Sr3Al2P4 (space group C2/c), electrons by HSE06 with spin–orbit coupling => thermopower at 900 K for a doping level of 1e+18 cm⁻³ -667 μV K⁻¹, thermopower at 900 K for a doping level of 1e+19 cm⁻³ -470 μV K⁻¹, thermopower at 900 K for a doping level of 1e+20 cm⁻³ -282 μV K⁻¹, thermopower at 900 K for a doping level of 1e+21 cm⁻³ -127 μV K⁻¹
AgAuTe (space group C2/m), n-type conduction by HSE06 with spin–orbit coupling => thermopower at 900 K for a doping level of 1e+18 cm⁻³ 16 μV K⁻¹, thermopower at 900 K for a doping level of 1e+19 cm⁻³ 15 μV K⁻¹, thermopower at 900 K for a doping level of 1e+20 cm⁻³ 12 μV K⁻¹, thermopower at 900 K for a doping level of 1e+21 cm⁻³ -23 μV K⁻¹
Sr3CaO4 (space group Cmmm), holes by HSE06 with spin–orbit coupling => thermopower at 900 K for a doping level of 1e+18 cm⁻³ 874 μV K⁻¹, thermopower at 900 K for a doping level of 1e+19 cm⁻³ 675 μV K⁻¹, thermopower at 900 K for a doping level of 1e+20 cm⁻³ 477 μV K⁻¹, thermopower at 900 K for a doping level of 1e+21 cm⁻³ 284 μV K⁻¹
Mg₆CdZnO₈ (space group P4/mmm), n-type conduction by r2SCAN with spin–orbit coupling => thermopower at 900 K for a doping level of 1e+18 cm⁻³ -482 μV K⁻¹, thermopower at 900 K for a doping level of 1e+19 cm⁻³ -287 μV K⁻¹, thermopower at 900 K for a doping level of 1e+20 cm⁻³ -116 μV K⁻¹
ThOS (space group P4/nmm), holes by r2SCAN with spin–orbit coupling => thermopower at 900 K for a doping level of 1e+18 cm⁻³ 655 μV K⁻¹, thermopower at 900 K for a doping level of 1e+19 cm⁻³ 458 μV K⁻¹, thermopower at 900 K for a doping level of 1e+20 cm⁻³ 265 μV K⁻¹, thermopower at 900 K for a doping level of 1e+21 cm⁻³ 112 μV K⁻¹
Pb3TiO5 (space group P21), holes by HSE06 with spin–orbit coupling => thermopower at 900 K for a doping level of 1e+18 cm⁻³ 685 μV K⁻¹, thermopower at 900 K for a doping level of 1e+19 cm⁻³ 487 μV K⁻¹, thermopower at 900 K for a doping level of 1e+20 cm⁻³ 292 μV K⁻¹, thermopower at 900 K for a doping level of 1e+21 cm⁻³ 121 μV K⁻¹
Ba₂Ta₂O₇ (space group Imma), n-type conduction by r2SCAN with spin–orbit coupling => thermopower at 900 K for a doping level of 1e+18 cm⁻³ -637 μV K⁻¹, thermopower at 900 K for a doping level of 1e+19 cm⁻³ -440 μV K⁻¹, thermopower at 900 K for a doping level of 1e+20 cm⁻³ -252 μV K⁻¹, thermopower at 900 K for a doping level of 1e+21 cm⁻³ -103 μV K⁻¹
Pb₂ZrTiO₆ (space group Cm), n-type conduction by r2SCAN with spin–orbit coupling => thermopower at 900 K for a doping level of 1e+18 cm⁻³ -738 μV K⁻¹, thermopower at 900 K for a doping level of 1e+19 cm⁻³ -540 μV K⁻¹, thermopower at 900 K for a doping level of 1e+20 cm⁻³ -346 μV K⁻¹, thermopower at 900 K for a doping level of 1e+21 cm⁻³ -174 μV K⁻¹
InOBr (space group Pmmn), n-type conduction by r2SCAN with spin–orbit coupling => thermopower at 900 K for a doping level of 1e+18 cm⁻³ -479 μV K⁻¹, thermopower at 900 K for a doping level of 1e+19 cm⁻³ -284 μV K⁻¹, thermopower at 900 K for a doping level of 1e+20 cm⁻³ -116 μV K⁻¹
cubic ZrO₂, n-type conduction by r2SCAN with spin–orbit coupling => thermopower at 900 K for a doping level of 1e+18 cm⁻³ -731 μV K⁻¹, thermopower at 900 K for a doping level of 1e+19 cm⁻³ -533 μV K⁻¹, thermopower at 900 K for a doping level of 1e+20 cm⁻³ -339 μV K⁻¹, thermopower at 900 K for a doping level of 1e+21 cm⁻³ -177 μV K⁻¹
ZnSnAsP (space group Cc), n-type conduction by HSE06 with spin–orbit coupling => thermopower at 900 K for a doping level of 1e+18 cm⁻³ -391 μV K⁻¹, thermopower at 900 K for a doping level of 1e+19 cm⁻³ -236 μV K⁻¹, thermopower at 900 K for a doping level of 1e+20 cm⁻³ -184 μV K⁻¹
berlinite (AlPO4) (space group P3121), holes by HSE06 with spin–orbit coupling (remark: The holes are so heavy that they may hop rather than move in bands, which the calculation assumes) => thermopower at 900 K for a doping level of 1e+18 cm⁻³ 872 μV K⁻¹, thermopower at 900 K for a doping level of 1e+19 cm⁻³ 674 μV K⁻¹, thermopower at 900 K for a doping level of 1e+20 cm⁻³ 476 μV K⁻¹, thermopower at 900 K for a doping level of 1e+21 cm⁻³ 278 μV K⁻¹